Simulation summary

Task: estimate the r²SCAN+rVV10 result for the reaction O-H* + Ru(tmm)(CO)3 → O-Ru(CO)3(tmm·H)* (Ru(tmm)(CO)3 = tricarbonyl(trimethylenemethane)ruthenium) at a full inhibitor layer of trimethoxy(phenyl)silane (bound by SiPh(OMe)3 + H* → SiC8H11O2* + CH4O; 2.1 per nm²) on amorphous SiO₂ with 4.1×10¹⁴ OH/cm² (1.45 nm² supercell) (remark: one patch of a glass that a learned potential made; the slab has a lower form).
Answer: partial charge of the reacting O atom at the transition state from Bader analysis -1.55 e, partial charge of the reacting H atom at the transition state from Bader analysis 0.14 e, partial charge of the reacting Ru atom at the transition state from Bader analysis 0.99 e and partial charge of the reacting C atom at the transition state from Bader analysis -0.10 e

Q: What does r²SCAN+rVV10 give for the reaction O-H* + Mo(PhEt)2 → O-Mo(PhEt)(PhEt·H)* (Mo(PhEt)2 = bis(ethylbenzene)molybdenum) at a full inhibitor layer of acetylacetone (enol) (bound by Hacac + OH* → C5H7O2* + H2O; 3.6 per nm²), less one molecule per cell, on amorphous Al₂O₃ with 7.2×10¹⁴ OH/cm² (1.11 nm² supercell) (remark: an unconfirmed saddle; one patch of a glass that a learned potential made; the slab has a lower form)?
A: The partial charge of the reacting O atom at the transition state from Bader analysis is -1.40 e, the partial charge of the reacting H atom at the transition state from Bader analysis is 0.32 e, the partial charge of the reacting Mo atom at the transition state from Bader analysis is 1.43 e and the partial charge of the reacting C atom at the transition state from Bader analysis is -0.29 e.